Crystal	Space group	Case	Functional	Remark	log₁₀ solubility of Cl (Cl/host atomic ratio) at 100 °C	log₁₀ solubility of Cl (Cl/host atomic ratio) at 400 °C	log₁₀ solubility of Cl (Cl/host atomic ratio) at 800 °C
NW	Pm-3m, #221	Cl interstitial (Cl(i)), Cl pushes one N aside and takes its lattice position, HCl/H2 atmosphere at 1 bar of each gas, barring compound formation	PBEsol on rescaled r2SCAN geometries	not checked against measurements; the lowest interstitial has a host atom off its site, which may take a high barrier to reach; in the undisturbed crystal it would dissolve less, bind to vacancies much more strongly and perhaps move faster	-57.7	-34.1	-23.0
IrSi	Pnma, #62	Cl interstitial (Cl(i)), at 1 bar Cl2, assuming no compound formation	PBEsol on rescaled r2SCAN geometries	not checked against measurements; the small cell strains the interstitial, raising its energy	-67.1	-39.3	-26.3
B2Nb	P6/mmm, #191	Cl interstitial (Cl(i)), at 1 bar Cl2, assuming no compound formation	r2SCAN+rVV10 on rescaled r2SCAN geometries	not checked against measurements; the real crystal is probably full of vacancies, unlike this ideal one; the small cell strains the interstitial, raising its energy	-156.0	-88.8	-57.5
Hf	P63/mmc, #194	vacancy-trapped chlorine, vacancies in thermal equilibrium, Cl2 partial pressure of 1 bar, neglecting compound formation	r2SCAN+rVV10 on rescaled r2SCAN geometries	not checked against measurements	-11.8	-8.2	-6.5